RPBE//rev-vdW-DF2 run on O3 adsorbed on Ru(0001) already carrying 9.8 O adatoms per square nanometre, supercell area of 1.02 nm² (remark: the same calculation in rev-vdW-DF2 missed its lab check on clean surfaces; an adsorbed state may be short-lived; it may split as it lands) finished: chemisorption or physisorption energy (negative if bound) = -1.53 eV